Simulation summary

According to r²SCAN, orthorhombic BaPd5P2 (Immm, no. 71) has an interband ε2 (3 eV) of 10 and an interband ε2 (5 eV) of 5.3.